Simulation summary

MACE-MPA-0 (machine-learned potential) gives TaV2Si2 (#127) an E_f of -0.55 eV atom⁻¹.
TM gives AgTa3 (#223) an average DOS within approximately ±0.2 eV of the Fermi level of 1.485 states/eV per atom.